First-principles data

Q: What does PET-MAD-S 1.6 (machine-learned potential) give for MgPb4Se3S2 (Immm) (remark: doubtful: the cell and its end members may not have kept one structure)?
A: The ΔE_mix vs. Immm MgPb4S5 and Immm MgPb4Se5 is 8.310 meV atom⁻¹.